HSE06@PBE run on In4 S1 Se1 Te2 (No. 8) finished: computed band gap = 0.82 eV
PBE run on As1 Ga4 P3 (No. 38), under 3 GPa pressure finished: computed band gap = 1.33 eV; vs experiment: GaP0.75As0.25 (alloy, F-43m): band gap 2.12 eV (300 K, indirect, single-crystal epitaxial film, optical measurement)
PBEsol run on CuCl (copper(I) chloride) (No. 141), +0.8% axial strain in the [100] direction finished: computed band gap = 1.39 eV; vs experiment: unstrained CuCl (F-43m): band gap 3.4 eV (direct)
optB88-vdW run on C3 Hf1 Ta2 (No. 71), (001) biaxial strain, ε = +2.25% finished: computed band gap = 0.00 eV